When La2MoWN6 [Pm] is calculated with GGA-PBEsol (remark: doubtful: the cell and its end members may not have kept one structure), the LaWN3–LaMoN3 mixing energy (Pmc21 endmembers as reference) is 1.972 meV/atom.